DFT results

Formula	Symmetry	System	Functional	Remark	ΔE$_{sub}$ [eV]
Mg3IrGa3Ge2	P31m	Sn substituting for Ge, 1 in 6	DFT-PBEsol	-	0.35
Sr2RuAlO6	Fm-3m	Na substituting for Sr, 1 in 8	SCAN+rVV10	not the ground state; doubtful: it includes the strain energy of another functional's geometry	4.41
skutterudite LaRu$_{4}$As$_{12}$	-	Pb$_\text{As}$ center, 1 in 24	DFT-r2SCAN	-	1.70
scandium monosulphide (ScS)	P6$_{3}$/mmc, hexagonal	W$_\text{Sc}$ center, 1 in 16	MACE-MPA-0 (machine-learned potential)	-	4.30
Zr$_{3}$Nb$_{2}$CN$_{4}$	Cm, monoclinic	W$_\text{Nb}$ center (next to 3 C and 3 N), 1 in 6	PET-OMAD-S (machine-learned potential)	-	1.80
YAl$_{3}$C$_{3}$	P6$_{3}$/mmc, hexagonal	Cd$_\text{Al}$ center (3-fold site), 1 in 24	DFT (LDA)	doubtful: it includes the strain energy of another functional's geometry	3.94
La$_{2}$Zn$_{4}$GaAl$_{3}$	C222, orthorhombic	Y$_\text{La}$ center, 1 in 6	DFT-HSE06	-	0.45
Hf$_{3}$Zr$_{6}$N	Cmc2$_{1}$, orthorhombic	F$_\text{N}$ center, 1 in 4	DFT-HSE06	doubtful: it includes the strain energy of another functional's geometry	0.13
tetragonal iron hemiboride	-	Al$_\text{B}$ center, 1 in 8	r2SCAN+rVV10	-	1.92
Ba3Cu4P4	P-3m1	Sr substituting for Ba (site 2 of 2), 1 in 9	AM05	doubtful: it includes the strain energy of another functional's geometry	-0.15
AgCuAl$_{2}$	P3m1, trigonal	Ga$_\text{Al}$ center (next to 3 Ag and 9 Al), 1 in 18	DFT-HSE06	-	0.11
HfNiP	P$\bar{6}$m2, hexagonal	Al$_\text{Ni}$ center, 1 in 12	MACE-MPA-0 (machine-learned potential)	-	1.94
chalcopyrite CGSe	I$\bar{4}$2d, tetragonal	Al$_\text{Ga}$ center, 1 in 8	DFT-r2SCAN	-	-0.72
ZrPdSi	Pnma	Nb substituting for Zr, 1 in 8	DFT-PBEsol	-	1.03
NbIr4Al5	P4/mmm	Sn substituting for Al (site 3 of 3), 1 in 20	OFR2	doubtful: it includes the strain energy of another functional's geometry	2.97
Au4InSn2	Pbam	Pt substituting for Au (next to 2 Au, 2 In and 3 Sn), 1 in 16	DFT-PBEsol	-	-0.38
zirconium trisulphide (ZrS$_{3}$)	P2$_{1}$/m, monoclinic	Cu$_\text{S}$ center (site 1 of 3), 1 in 24	rVV10	-	1.34
Hf$_{5}$TiN$_{6}$	R32, rhombohedral	Na$_\text{Hf}$ center (site 1 of 2), 1 in 20	DFT-PBEsol	-	3.10
B2 cobalt monosilicide	-	Zn$_\text{Co}$ center, 1 in 16	r2SCAN+rVV10	doubtful: it includes the strain energy of another functional's geometry	3.49
Ba$_{6}$IrPt$_{2}$	R$\bar{3}$, rhombohedral	La$_\text{Ba}$ center, 1 in 24	DFT-r2SCAN	-	-0.51
Ta$_{4}$MoSi$_{3}$C$_{8}$	P3m1, trigonal	N$_\text{C}$ center (site 4 of 8), 1 in 24	r2SCAN+D3(BJ)	-	-1.32
HfZr4C5	C2/m	Ti substituting for Zr (site 1 of 2), 1 in 12	r2SCAN+SOC	doubtful: it includes the strain energy of another functional's geometry	0.56
Zr$_{2}$Ni$_{2}$P$_{3}$	P$\bar{1}$, triclinic	Pt$_\text{Ni}$ center (site 1 of 2), 1 in 8	rVV10	doubtful: it includes the strain energy of another functional's geometry	0.52
Mg$_{3}$SSe$_{2}$	Cc, monoclinic	Cl$_\text{S}$ center, 1 in 6	PBEsol+D3(BJ)	doubtful: it includes the strain energy of another functional's geometry	1.56
RbAgC$_{2}$	P4/mmm, tetragonal	Sr$_\text{Rb}$ center, 1 in 8	DFT-PBEsol	-	-0.70
Sr2MgGa3Sn4	C222	Sb substituting for Sn (site 1 of 3), 1 in 12	PET-OMAD-S (machine-learned potential)	doubtful	0.10
Mg$_{3}$Y$_{4}$Sn	R$\bar{3}$m, rhombohedral	Pb$_\text{Mg}$ center (next to 3 Mg, 3 Sn and 8 Y), 1 in 12	DFT (LDA)	doubtful: it includes the strain energy of another functional's geometry	-1.17
Cu2ZnSnSe4	I-42m	Na substituting for Sn, 1 in 4	DFT-PBEsol	-	0.73
Sr$_{2}$MgAg	Fm$\bar{3}$m, cubic	Pb$_\text{Mg}$ center, 1 in 8	r2SCAN+SOC	-	-1.98
La2Ag3Cu2	C2/m	Au substituting for Ag (11-fold site), 1 in 12	rVV10	doubtful: it includes the strain energy of another functional's geometry	-0.78
cubic trimagnesium dinitride	-	Se$_\text{N}$ center (site 1 of 2), 1 in 16	DFT-PBEsol	doubtful	1.56
In$_{4}$AlP$_{4}$Sb	I$\bar{4}$m2, tetragonal	Ge$_\text{P}$ center (next to 4 In), 1 in 12	DFT-PBEsol	-	0.98